[HSE06 ΔSCF on r2SCAN+rVV10 geometries] SiO₂(101) (α-cristobalite, single SiOH: 4.9 nm⁻²), C atom (in C6H19GaHfN3O2; bonded to 3 H and N; one of 6 alike) of the adsorbed product of the step Ga-O-H* + Hf(NMe2)4 → Ga-O-Hf(NMe2)3* + HNMe2 (earlier: GaMe3 binds at O-H and loses Me as CH4, then H2O replaces the grafted group's Me with OH, releasing CH4 (twice)), coverage 0.61 per nm² (remark: not checked against measurements; the product may have lower forms): shift of the carbon 1s binding energy from that of carbon bonded to 3 H and one N in tetrakis(dimethylamino)hafnium vapour = 0.20 eV